Computed values

## Si2CGe (space group P3m1), +1% biaxial strain in the (0001) plane, other dimensions held
DFT-PBEsol results
mean distance to the closest neighbouring atom: 2.058 Å
shortest center-to-vertex distance in the Ge coordination polyhedron: 2.272 Å
largest Ge–ligand distance in the first coordination shell: 2.393 Å

## NiO, free-standing 2D crystal
DFT-PBE results
density of states within about 0.2 eV of the Fermi energy: 0.670 states/eV per atom
spin polarization P close to the Fermi level: -46.27 %
maximum spin magnetic moment on a single atom: 0.893 μ_B

## SnGeSe2, free-standing 2D crystal, in-plane εxx = εyy = +3.6%
HSEsol results
ionisation energy: 5.56 eV

## rhombohedral Bi (space group No. 166)
DFT (LDA) results
unit-cell parameter a: 4.491 Å
length of lattice vector c: 11.49 Å
D_calc: 10.38 g cm⁻³
mean distance to the closest neighbouring atom: 3.055 Å
observed: a = 4.547, c = 11.861 Å (hexagonal axes, polycrystal, phase in warm-pressed Si-Pb-Bi compact, X-ray diffraction), density = 9.8 g/cm³ (native bismuth)